Computed values

* amorphous InGaZnO4 (a-InGaZnO4), O atom (bonded to 2 In and 2 Ga; 3.31 Å from the defect) at an O vacancy (charge 0; the missing O was bonded to 2 In, 1 Ga and 1 Zn; nearest metals In at 2.1 Å, Zn at 2.2 Å, In at 2.3 Å, Ga at 2.4 Å and Zn at 3.3 Å): HSE06 on r2SCAN geometries (remark: such values missed their lab check; a learned potential made the glass) ¹⁷O QCC (C_Q) -2.97 MHz